We ran r²SCAN on the Σ77 (645)[11-2] symmetric tilt grain boundary in diamond-cubic Si (remark: may depend on the cell's size) and found that its largest interstitial site radius, taken to the nearest atomic centre rather than the atom's surface is 2.71 angstrom.
We ran r²SCAN on the (314) twin boundary in WSi₂ with the C11b structure and found that its largest interstitial site radius, taken to the nearest atomic centre rather than the atom's surface is 2.12 angstrom.
We ran r²SCAN on the (33-61) twin boundary in WC-type MoP and found that its largest interstitial site radius, taken to the nearest atomic centre rather than the atom's surface is 2.33 angstrom.
We ran r²SCAN on the Σ9 (114)[1-10] symmetric tilt grain boundary in CsCl-type RhAl and found that its largest interstitial site radius, taken to the nearest atomic centre rather than the atom's surface is 2.02 angstrom.
When the 78.6° [110] (0 0 1)/(7̄ 7 2) asymmetric tilt grain boundary in CsCl-type RuAl is calculated with r²SCAN, the largest-hole radius (distance to nearest atomic nucleus) is 2.22 angstrom.
We ran r²SCAN on the superlattice extrinsic stacking fault on (1 1 1) with displacement vector 1/3[-1 -1 2] on each of two planes in L12 Al3Sc and found that its largest-hole radius (distance to nearest atomic nucleus) is 2.04 angstrom.
We ran r²SCAN on the asymmetric 22.6° grain boundary (13 -11 3)/(7 13 -9) (Σ13) in fcc Rh and found that its largest-hole radius (distance to nearest atomic nucleus) is 2.21 angstrom.
We ran r²SCAN on the Σ17 (530)/[001] symmetric tilt GB in a bcc W bicrystal and found that its largest interstitial site radius, taken to the nearest atomic centre rather than the atom's surface is 2.07 angstrom.